crystal; symmetry; system; method; remark; electron work function [eV]
W-Pt compound WPt2; -; (010)-oriented film, ~8 Å thick, outermost Pt replaced by Ir; DFT-PBEsol; -; 5.13
SbSe2; P-3m1; sheet, 3 layers; DFT (LDA); -; 5.46
Sc-Pd-Ga compound ScPdGa; Pnma; (001) slab, 7.5 Å thick; r2SCAN+SOC; -; 4.37
ruthenium monoboride (RuB); -; (10-10)-oriented film, approximately 12 Å thick; HSEsol; -; 5.24
Ba-Ni-Ga compound BaNiGa2; R-3m; (11-20) slab, 8.3 Å thick; DFT-HSE06; -; 2.99
HfPd8Al2; Immm; (001) surface, 12.2 Å film; HISS; doubtful; 4.68
Rh-Zn-Ga compound RhZn2Ga; P63/mmc; (0001) slab, 4.0 Å thick; r2SCAN+D3(BJ); doubtful; 4.09
HfTa3WC5 (hafnium tantalum tungsten carbide); I4mm; (110) slab, 6.7 Å thick; DFT-r2SCAN; -; 3.49
Au-Al compound Au3Al2; R-3m; (0001) slab, 10.3 Å thick; OFR2; -; 4.31
BaCaSb (barium calcium antimonide); P4/nmm; (100) slab, 4.9 Å thick; DFT-HSE06; -; 2.46
La-Pt-Ga compound La2PtGa; P21/m; (010) slab, 10.8 Å thick; DFT-r2SCAN; -; 3.07
ZrGe3 (zirconium germanide); Cmcm; (001) slab, 7.6 Å thick; HISS; -; 4.40
Ir-Ni compound IrNi; R-3m; (10-10) slab, 6.1 Å thick; r2SCAN+rVV10; -; 5.13
La-Pd-In compound La2PdIn2; C2/m; (010) slab, 6.0 Å thick; DFT-r2SCAN; -; 3.07
Mn-Fe-Ni compound MnFe2Ni; P3m1; (11-20) slab, 7.3 Å thick; DFT-PBEsol; doubtful; 4.24
LaAl2Ge2 (lanthanum aluminum germanide); -; (11-20)-oriented film, approximately 8 Å thick; DFT-r2SCAN; -; 3.66
La-Hf-Ir compound LaHf2Ir2; I4/mmm; (100) slab, 8.9 Å thick; vdW-DF; -; 3.05
TiRh2Si (titanium rhodium silicide); I4/mmm; (100) slab, 3.9 Å thick; DFT-r2SCAN; -; 4.12
CaCoSi (calcium cobalt silicide); P4/nmm; (100) slab, 17.4 Å thick; DFT-PBEsol; -; 3.39
V-Cr compound V4Cr3; Cm; (010) slab, 7.2 Å thick; BLYP; -; 3.03
Mg-La-Zn compound Mg2LaZn2; -; (100)-oriented film, slab thickness of about 9 Å, surface indexed in the ordered cell; DFT-PBEsol; -; 3.38
BaCa2Mg; P4/mmm; (110) surface, 8.3 Å film; DFT-HSE06; -; 2.47
(100) TcCs2Br4I2 surface; I4/mmm; 7.8 Å thick; rev-vdW-DF2; -; 5.46
V4Ni2P3; -; (010) film, about 10 Å thick ({10-10} on the underlying hexagonal axes), with Nb for the outermost V; DFT-HSE06; -; 3.77